DFT results

DFT-r2SCAN predicts that the vacancy-C pair (VO–CO) in monoclinic hafnium(IV) oxide (space group P2₁/c) (on the O site with 4 Hf neighbours at a mean 2.20 Å and the O site with 3 Hf neighbours at a mean 2.08 Å, net spin 0 μB at charge +2 and 1 μB at charge +1, in a metastable form at charge +2) (remark: one charge is never the lowest (negative U); a lower electronic state was found; such values missed their lab check) has a structural relaxation energy of the q = +2 state from the atomic positions of the q = +1 state of 1.20 eV, a Huang–Rhys factor in charge state +2, starting from the geometry of charge state +1 of 37, an energy of the effective phonon mode at charge +2, 1D configuration coordinate for the +2/+1 transition of 28 meV, a structural relaxation energy of the q = +1 state from the atomic positions of the q = +2 state of 3.16 eV, a Huang–Rhys factor in charge state +1, starting from the geometry of charge state +2 of 97 and an energy of the effective phonon mode at charge +1, 1D configuration coordinate for the +2/+1 transition of 31 meV.

DFT-r2SCAN predicts that interstitial N (Nᵢ) in AlN (aluminium nitride) (net spin 2 μB at charge +1 and 1 μB at charge 0) (remark: such values missed their lab check) has a structural relaxation energy of the q = +1 state from the atomic positions of the q = 0 state of 1.22 eV, a Huang–Rhys factor in charge state +1, starting from the geometry of charge state 0 of 25, an energy of the effective phonon mode at charge +1, 1D configuration coordinate for the +1/0 transition of 44 meV, a structural relaxation energy of the q = 0 state from the atomic positions of the q = +1 state of 1.17 eV, a Huang–Rhys factor in charge state 0, starting from the geometry of charge state +1 of 21 and an energy of the effective phonon mode at charge 0, 1D configuration coordinate for the +1/0 transition of 52 meV.

HISS gives Ga-site Ag (AgGa) in GaAs (gallium monoarsenide) (net spin 2 μB at charge 0 and 1 μB at charge -1) (remark: such values missed their lab check) a structural relaxation energy of the q = 0 state from the atomic positions of the q = -1 state of 0.12 eV, a Huang–Rhys factor in charge state 0, starting from the geometry of charge state -1 of 8.1, an energy of the effective phonon mode at charge 0, 1D configuration coordinate for the 0/-1 transition of 14 meV, a structural relaxation energy of the q = -1 state from the atomic positions of the q = 0 state of 0.13 eV, a Huang–Rhys factor in charge state -1, starting from the geometry of charge state 0 of 8.5 and an energy of the effective phonon mode at charge -1, 1D configuration coordinate for the 0/-1 transition of 15 meV.

DD-r2SCAN gives the Zn-Zn pair (ZnSi–ZnSi) in Si (elemental silicon) (net spin 1 μB at charge -1 and 0 μB at charge -2) (remark: such values missed their lab check) a structural relaxation energy of the q = -1 state from the atomic positions of the q = -2 state of 0.04 eV, a Huang–Rhys factor in charge state -1, starting from the geometry of charge state -2 of 1.8, an energy of the effective phonon mode at charge -1, 1D configuration coordinate for the -1/-2 transition of 21 meV, a structural relaxation energy of the q = -2 state from the atomic positions of the q = -1 state of 0.05 eV, a Huang–Rhys factor in charge state -2, starting from the geometry of charge state -1 of 2.2 and an energy of the effective phonon mode at charge -2, 1D configuration coordinate for the -1/-2 transition of 23 meV.

DFT-HSE06 gives Ag on Zn's site next to a vacancy of Zn in wurtzite ZnO (space group P63mc) (net spin 0 μB at charge -1 and 1 μB at charge -2) (remark: such values missed their lab check) a structural relaxation energy of the q = -1 state from the atomic positions of the q = -2 state of 0.60 eV, a Huang–Rhys factor in charge state -1, starting from the geometry of charge state -2 of 18, an energy of the effective phonon mode at charge -1, 1D configuration coordinate for the -1/-2 transition of 26 meV, a structural relaxation energy of the q = -2 state from the atomic positions of the q = -1 state of 0.67 eV, a Huang–Rhys factor in charge state -2, starting from the geometry of charge state -1 of 21 and an energy of the effective phonon mode at charge -2, 1D configuration coordinate for the -1/-2 transition of 26 meV.

DD-r2SCAN predicts that Ti-site Hg (HgTi) in rutile (titanium(IV) oxide) (net spin 0 μB at charge +2 and 1 μB at charge +1) (remark: one charge is never the lowest (negative U); depends on the cell's size; such values missed their lab check) has a structural relaxation energy of the q = +2 state from the atomic positions of the q = +1 state of 0.89 eV, a Huang–Rhys factor in charge state +2, starting from the geometry of charge state +1 of 17, an energy of the effective phonon mode at charge +2, 1D configuration coordinate for the +2/+1 transition of 44 meV, a structural relaxation energy of the q = +1 state from the atomic positions of the q = +2 state of 1.03 eV, a Huang–Rhys factor in charge state +1, starting from the geometry of charge state +2 of 20 and an energy of the effective phonon mode at charge +1, 1D configuration coordinate for the +2/+1 transition of 45 meV.

DD-r2SCAN gives the F-P pair (Fᵢ–P_N) in GaN (gallium mononitride) (net spin 0 μB at charge +3 and 1 μB at charge +2, in a metastable form at charge +2) (remark: it has rearranged away from the named sites; one charge is never the lowest (negative U); such values missed their lab check) a structural relaxation energy of the q = +3 state from the atomic positions of the q = +2 state of 1.19 eV, a Huang–Rhys factor in charge state +3, starting from the geometry of charge state +2 of 48, an energy of the effective phonon mode at charge +3, 1D configuration coordinate for the +3/+2 transition of 23 meV, an energy of the effective phonon mode at charge +2, 1D configuration coordinate for the +3/+2 transition of 25 meV and an emission bandwidth at 0 K for hole capture by a center of charge +2 of 0.45 eV.

DFT-r2SCAN predicts that the H-Si pair (Hᵢ–Si_C) in diamond (carbon) (net spin 1 μB at charge 0 and 0 μB at charge -1, in a metastable form at charge -1) (remark: the pair isn't bound at some charges; such values missed their lab check) has a structural relaxation energy of the q = 0 state from the atomic positions of the q = -1 state of 0.14 eV, a Huang–Rhys factor in charge state 0, starting from the geometry of charge state -1 of 1.3, an energy of the effective phonon mode at charge 0, 1D configuration coordinate for the 0/-1 transition of 101 meV, a structural relaxation energy of the q = -1 state from the atomic positions of the q = 0 state of 0.14 eV, a Huang–Rhys factor in charge state -1, starting from the geometry of charge state 0 of 1.4 and an energy of the effective phonon mode at charge -1, 1D configuration coordinate for the 0/-1 transition of 102 meV.

DFT-r2SCAN predicts that O-site N (NO) in A-lanthanum sesquioxide (net spin 1 μB at charge 0 and 0 μB at charge -1) (remark: such values missed their lab check) has a structural relaxation energy of the q = 0 state from the atomic positions of the q = -1 state of 0.79 eV, a Huang–Rhys factor in charge state 0, starting from the geometry of charge state -1 of 25, an energy of the effective phonon mode at charge 0, 1D configuration coordinate for the 0/-1 transition of 24 meV, a structural relaxation energy of the q = -1 state from the atomic positions of the q = 0 state of 0.82 eV, a Huang–Rhys factor in charge state -1, starting from the geometry of charge state 0 of 26 and an energy of the effective phonon mode at charge -1, 1D configuration coordinate for the 0/-1 transition of 25 meV.

HISS gives the vacancy-Ga pair (VO–GaHf) in ordered Hf₀.₅Zr₀.₅O₂ (space group Pc) (on the O site with 2 Hf + 1 Zr neighbours at a mean 2.11 Å, net spin 0 μB at charge +1 and 1 μB at charge 0, in a metastable form at charge +1) (remark: one charge is never the lowest (negative U); such values missed their lab check) a structural relaxation energy of the q = +1 state from the atomic positions of the q = 0 state of 1.67 eV, a Huang–Rhys factor in charge state +1, starting from the geometry of charge state 0 of 51, an energy of the effective phonon mode at charge +1, 1D configuration coordinate for the +1/0 transition of 29 meV, a structural relaxation energy of the q = 0 state from the atomic positions of the q = +1 state of 1.25 eV, a Huang–Rhys factor in charge state 0, starting from the geometry of charge state +1 of 43 and an energy of the effective phonon mode at charge 0, 1D configuration coordinate for the +1/0 transition of 25 meV.

DD-r2SCAN predicts that the H-O pair (Hᵢ–O_N) in beta-trisilicon tetranitride (space group P6₃/m) (on the N site with 3 Si neighbours at a mean 1.74 Å, net spin 0 μB at charge -2 and 1 μB at charge -3, in a metastable form at charge -2) (remark: it has rearranged away from the named sites; one charge is never the lowest (negative U); the pair isn't bound at some charges; such values missed their lab check) has a structural relaxation energy of the q = -2 state from the atomic positions of the q = -3 state of 1.34 eV, a Huang–Rhys factor in charge state -2, starting from the geometry of charge state -3 of 27, an energy of the effective phonon mode at charge -2, 1D configuration coordinate for the -2/-3 transition of 44 meV, a structural relaxation energy of the q = -3 state from the atomic positions of the q = -2 state of 1.38 eV, a Huang–Rhys factor in charge state -3, starting from the geometry of charge state -2 of 30 and an energy of the effective phonon mode at charge -3, 1D configuration coordinate for the -2/-3 transition of 41 meV.

DFT-HSE06 gives Au on Ga's site in β-Ga2O3 (space group C2/m) (on the Ga site with 6 O neighbours at a mean 2.00 Å, net spin 0 μB at charge +2 and 1 μB at charge +1) (remark: such values missed their lab check) a structural relaxation energy of the q = +2 state from the atomic positions of the q = +1 state of 1.28 eV, a Huang–Rhys factor in charge state +2, starting from the geometry of charge state +1 of 24, an energy of the effective phonon mode at charge +2, 1D configuration coordinate for the +2/+1 transition of 49 meV, a structural relaxation energy of the q = +1 state from the atomic positions of the q = +2 state of 1.30 eV, a Huang–Rhys factor in charge state +1, starting from the geometry of charge state +2 of 29 and an energy of the effective phonon mode at charge +1, 1D configuration coordinate for the +2/+1 transition of 39 meV.

DFT-r2SCAN predicts that the vacancy-O pair (VC–OC) in 4H-carborundum (on the hexagonal site of C and the quasi-cubic site of C, net spin 0 μB at charge +2 and 1 μB at charge +1) (remark: such values missed their lab check) has a structural relaxation energy of the q = +2 state from the atomic positions of the q = +1 state of 0.50 eV, a Huang–Rhys factor in charge state +2, starting from the geometry of charge state +1 of 12, an energy of the effective phonon mode at charge +2, 1D configuration coordinate for the +2/+1 transition of 38 meV, a structural relaxation energy of the q = +1 state from the atomic positions of the q = +2 state of 0.56 eV, a Huang–Rhys factor in charge state +1, starting from the geometry of charge state +2 of 12 and an energy of the effective phonon mode at charge +1, 1D configuration coordinate for the +2/+1 transition of 42 meV.

DFT-r2SCAN predicts that Al-site W (WAl) in α-aluminum(III) oxide (net spin 0 μB at charge -3 and 1 μB at charge -4) (remark: one charge is never the lowest (negative U); a lower electronic state was found; an unsure charge correction; a lower state was found; from an extrapolated curve; such values missed their lab check) has a structural relaxation energy of the q = -4 state from the atomic positions of the q = -3 state of 3.05 eV.

DFT-r2SCAN predicts that Ir on Zr's site in monoclinic ZrO2 (space group P21/c) (net spin 2 μB at charge +1 and 1 μB at charge 0) (remark: the spin is unsure; such values missed their lab check) has a structural relaxation energy of the q = +1 state from the atomic positions of the q = 0 state of 0.72 eV, a Huang–Rhys factor in charge state +1, starting from the geometry of charge state 0 of 15, an energy of the effective phonon mode at charge +1, 1D configuration coordinate for the +1/0 transition of 39 meV, a structural relaxation energy of the q = 0 state from the atomic positions of the q = +1 state of 0.76 eV, a Huang–Rhys factor in charge state 0, starting from the geometry of charge state +1 of 16 and an energy of the effective phonon mode at charge 0, 1D configuration coordinate for the +1/0 transition of 38 meV.

HISS predicts that the P-P pair (PSi–PSi) in α-quartz silicon(IV) oxide (net spin 1 μB at charge -1 and 0 μB at charge -2, in a metastable form at charge -2) (remark: one charge is never the lowest (negative U); it has rearranged away from the named sites; such values missed their lab check) has a structural relaxation energy of the q = -1 state from the atomic positions of the q = -2 state of 2.40 eV and a structural relaxation energy of the q = -2 state from the atomic positions of the q = -1 state of 2.80 eV.